First-principles data

| Compound | Space group | Theory | Result |
|---|---|---|---|
| Rb2PdI4 | P4/mmm | HSE06 | calculated E<sub>g</sub> (direct) 2.09 eV |
| lithium manganese germanide LiMn<sub>2</sub>Ge | F-43m, no. 216 | r2SCAN | D<sub>calc</sub> 5.79 g/cm^3; cohesive energy of the solid 3.20 eV/atom; density of states at the Fermi level 0.33 per eV per atom |
| Cs2PdI6 | I4/mmm | r2SCAN+rVV10 | D<sub>calc</sub> 5.16 g/cm^3; decomposition energy (negative if stable) 17 meV per atom; cohesive energy of the solid 2.54 eV/atom |
| gadolinium cobalt boride GdCo<sub>3</sub>B<sub>2</sub> | P6/mmm, no. 191 | r2SCAN | D<sub>calc</sub> 9.09 g/cm^3; decomposition energy (negative if stable) 39 meV per atom; cohesive energy of the solid 5.46 eV/atom; density of states at the Fermi level 0.27 per eV per atom |